Computed values

crystal & case & functional & remark & ⁷¹Ga NMR quadrupolar coupling parameter C_Q [MHz] \\
\hline
amorphous InGaZnO4 cooled from the melt at 3 K/ps & Ga atom (bonded to 4 O; 2.32 Å from the defect) at interstitial H (charge +1; as a hydroxyl; nearest metals Ga at 2.3 Å, Zn at 2.4 Å, Zn at 2.5 Å, Ga at 2.6 Å and Zn at 3.2 Å) & LAK on r2SCAN geometries & such values missed their lab check; a learned potential made the glass & 11.1 \\